Computed values

- Si(100)-(2×1):OH,H (one pair per dimer, OH confined to one side of the dimer row), reaction O-H* + Hf(NEtMe)4 → O-Hf(NEtMe)3* + HNEtMe (Hf(NEtMe)4 = tetrakis(ethylmethylamido)hafnium), surface cell area 1.18 nm², p = 10 Pa: transition-state theory on ωB97M-V//r²SCAN+rVV10 (remark: r2SCAN+rVV10 missed its lab check on sticking probabilities; an upper limit; no saddle was found) log10 of the fraction of impinging molecules that react at 250 °C 0.0
- amorphous HfO2 with 6.7×10¹⁴ OH/cm², reaction OH* + toluidine → C7H8N* + H2O (toluidine = p-toluidine), surface cell area 1.19 nm², p = 10 Pa: transition-state theory on ωB97M-V//r²SCAN+rVV10 (remark: r2SCAN+rVV10 missed its lab check on sticking probabilities; one patch of a glass that a learned potential made) log10 of the fraction of impinging molecules that react at 250 °C -5.8
- clean TiN(100), reaction [C7H6O]* + Ru(tmm)(CO)3 → [C7H6O]Ru(tmm)(CO)2* + CO (Ru(tmm)(CO)3 = tricarbonyl(trimethylenemethane)ruthenium) at a full inhibitor layer of benzaldehyde (bound by benzaldehyde → benzaldehyde*; 2.2 per nm²), surface cell area 1.78 nm², p = 10 Pa: transition-state theory on rev-vdW-DF2//r²SCAN+rVV10 (remark: not checked against measurements; a higher saddle may lie on the way; an unconfirmed saddle; other bonds change too; with estimated vibrations) log10 of the fraction of impinging molecules that react at 250 °C -19.2
- amorphous Al2O3 with 7.2×10¹⁴ OH/cm², reaction O-H* + SiMe2Cl2 → O-SiMe2Cl* + HCl (SiMe2Cl2 = dichlorodimethylsilane), surface cell area 1.11 nm², p = 10 Pa: transition-state theory on optB88-vdW//r²SCAN+rVV10 (remark: r2SCAN+rVV10 missed its lab check on sticking probabilities; a lower path may exist; an adduct forms first, over the path's highest saddle; one patch of a glass that a learned potential made; the slab has a lower form) log10 of the fraction of impinging molecules that react at 250 °C -3.0
- W (110), bare, reaction [C4H9S]* + TaCl5 → Cl* + [C4H9S]TaCl4 at a full inhibitor layer of butanethiol (bound by BuSH → C4H9S* + ½ H2; 6.1 per nm²), less one molecule per cell,, surface cell area 1.48 nm², p = 10 Pa: transition-state theory on optB88-vdW//r²SCAN+rVV10 (remark: not checked against measurements; from a constrained structure, not a true saddle; other bonds change too; the reference layer relaxed to a lower form; the top may be a constrained point on the way into the layer; with estimated vibrations) log10 of the fraction of impinging molecules that react at 400 °C -7.3
- methylated amorphous SiO2 with 2.8 × 10¹⁴ Si-CH3/cm² and 1.4 × 10¹⁴ OH/cm² (SiOCH model), reaction [C2H3O2]* + Ru(PhEt)(Et-chd) → [C2H3O2]Ru(PhEt)* + Et-chd (Ru(PhEt)(Et-chd) = (1-ethyl-1,4-cyclohexadiene)(ethylbenzene)ruthenium) at a full inhibitor layer of acetic acid (bound by AcOH + OH* → C2H3O2* + H2O; 0.7 per nm²), surface cell area 1.45 nm², p = 10 Pa: transition-state theory on optB88-vdW//r²SCAN+rVV10 (remark: not checked against measurements; no saddle was found; one patch of a glass that a learned potential made; the products lie above the transition state; the slab may have a lower form; with estimated vibrations) log10 of the fraction of impinging molecules that react at 250 °C -24.5
- a-MoO3:OH (4.1 nm⁻², Mo native-oxide model) after MoOF4 chemisorption, O-H* + MoOF4 → O-MoOF3* + HF, reaction MoOF3* + H2 → MoHOF2* + HF, surface cell area 1.46 nm², p = 10 Pa: transition-state theory on HSE06-D3(BJ)//r²SCAN+rVV10 (remark: not checked against measurements; from a constrained structure, not a true saddle; one patch of a glass that a learned potential made; the precursor's own reaction is doubtful; with estimated vibrations) log10 of the fraction of impinging molecules that react at 250 °C -15.9